GaB5Sb5As in Cm
functional: PBE
excess enthalpy over a mechanical mixture of Cm GaB5As6 and Cm GaB5Sb6: 18.13 meV atom⁻¹